1. Cd₄S₂SeTe in I4̄2m: Stillinger-Weber (force field) elastic stiffness constant C44 36.33 GPa, ν_VRH 0.256, polycrystalline P-wave velocity 4.216 km s⁻¹, transverse elastic wave velocity in the polycrystal 2.416 km s⁻¹, Debye temperature derived from elastic moduli 264.2 K
2. NiLa₂Te in R3̄m: PET-OMat-S (machine-learned potential) elastic stiffness constant C44 12.15 GPa, ν_VRH 0.379, polycrystalline P-wave velocity 3.216 km s⁻¹, transverse elastic wave velocity in the polycrystal 1.420 km s⁻¹, Debye temperature derived from elastic moduli 153.8 K
3. Cd₃BeO₄ in I4̄2m: MACE-MPA-0 (machine-learned potential) elastic stiffness constant C44 45.15 GPa, ν_VRH 0.364, polycrystalline P-wave velocity 5.048 km s⁻¹, transverse elastic wave velocity in the polycrystal 2.333 km s⁻¹, Debye temperature derived from elastic moduli 327.4 K
4. AuPd₂Hf in I4/mmm: PET-OMat-S (machine-learned potential) elastic stiffness constant C44 85.82 GPa, ν_VRH 0.323, polycrystalline P-wave velocity 4.241 km s⁻¹, transverse elastic wave velocity in the polycrystal 2.170 km s⁻¹, Debye temperature derived from elastic moduli 282.6 K
5. ZnLiGe in F4̄3m: AM05 elastic stiffness constant C44 3.07 GPa, ν_VRH 0.468, polycrystalline P-wave velocity 3.238 km s⁻¹, transverse elastic wave velocity in the polycrystal 0.796 km s⁻¹, Debye temperature derived from elastic moduli 107.2 K
6. VTi₂WC₄ in R3m: MACE-MPA-0 (machine-learned potential) elastic stiffness constant C44 228.4 GPa, ν_VRH 0.247, polycrystalline P-wave velocity 8.501 km s⁻¹, transverse elastic wave velocity in the polycrystal 4.925 km s⁻¹, Debye temperature derived from elastic moduli 757.8 K
7. In2GaNAs2 in I-4m2: PET-MAD-S 1.6 (machine-learned potential) elastic stiffness constant C44 47.19 GPa, ν_VRH 0.292, empirically estimated Vickers hardness 5.612 GPa, polycrystalline P-wave velocity 4.640 km s⁻¹, transverse elastic wave velocity in the polycrystal 2.513 km s⁻¹, Debye temperature derived from elastic moduli 298.9 K
8. Hg7Se5Te2 in R3m: Stillinger-Weber (force field) elastic stiffness constant C44 15.51 GPa, ν_VRH 0.344, polycrystalline P-wave velocity 2.919 km s⁻¹, transverse elastic wave velocity in the polycrystal 1.424 km s⁻¹, Debye temperature derived from elastic moduli 153.9 K
9. IrBi₂ in Fm3̄m: PBEsol elastic stiffness constant C44 25.64 GPa, ν_VRH 0.357, polycrystalline P-wave velocity 3.411 km s⁻¹, transverse elastic wave velocity in the polycrystal 1.610 km s⁻¹, Debye temperature derived from elastic moduli 185.6 K
10. PbGe₂Si₂ in R3m: PET-OMAD-S (machine-learned potential) elastic stiffness constant C44 24.10 GPa, ν_VRH 0.295, polycrystalline P-wave velocity 4.189 km s⁻¹, transverse elastic wave velocity in the polycrystal 2.259 km s⁻¹, Debye temperature derived from elastic moduli 257.8 K
11. LaPdGa5 in P4/mmm: PBEsol elastic stiffness constant C44 42.64 GPa, ν_VRH 0.263, polycrystalline P-wave velocity 4.447 km s⁻¹, transverse elastic wave velocity in the polycrystal 2.520 km s⁻¹, Debye temperature derived from elastic moduli 310.9 K
12. AuPd₂V in P4/mmm: PET-OMAD-S (machine-learned potential) elastic stiffness constant C44 77.15 GPa, ν_VRH 0.348, polycrystalline P-wave velocity 4.624 km s⁻¹, transverse elastic wave velocity in the polycrystal 2.231 km s⁻¹, Debye temperature derived from elastic moduli 304.9 K
13. Zn₃Ag₂Sc₃ in P6̄2m: PET-OMAD-S (machine-learned potential) elastic stiffness constant C44 45.46 GPa, ν_VRH 0.342, polycrystalline P-wave velocity 4.418 km s⁻¹, transverse elastic wave velocity in the polycrystal 2.165 km s⁻¹, Debye temperature derived from elastic moduli 274.2 K
14. ZnPt₅Se in P4/mmm: SevenNet-l3i5 (machine-learned potential) elastic stiffness constant C44 40.36 GPa, ν_VRH 0.391, polycrystalline P-wave velocity 3.795 km s⁻¹, transverse elastic wave velocity in the polycrystal 1.607 km s⁻¹, Debye temperature derived from elastic moduli 213.4 K
15. TiV3O6 in R3: PBEsol (remark: doubtful) elastic stiffness constant C44 123.5 GPa, ν_VRH 0.333, polycrystalline P-wave velocity 8.437 km s⁻¹, transverse elastic wave velocity in the polycrystal 4.220 km s⁻¹, Debye temperature derived from elastic moduli 663.2 K
16. Mn2OSe in I-42d: PBEsol (remark: not the ground state) elastic stiffness constant C44 28.70 GPa, maximum atom-resolved spin moment 3.988 Bohr magnetons, ν_VRH 0.358, polycrystalline P-wave velocity 3.948 km s⁻¹, transverse elastic wave velocity in the polycrystal 1.855 km s⁻¹, Debye temperature derived from elastic moduli 238.7 K